First-principles data

transition-state theory on ωB97M-V//r2SCAN+rVV10 predicts that the reaction O-H* + AlEt3 → O-AlEt2* + C2H6 (AlEt3 = triethylaluminium) on methylated amorphous SiO2 (a model of SiOCH), with 2.8 Si-CH3 and 1.4 OH per nm² (1.45 nm² cell, gas at 10 Pa) (remark: not checked against measurements; one patch of a glass that a learned potential made; the slab may have a lower form) has an E_a for desorption of the gaseous product (Arrhenius, 250 °C) of 0.39 eV and a log10 of the desorption rate constant of the gaseous product in s⁻¹ at 250 °C of 11.1.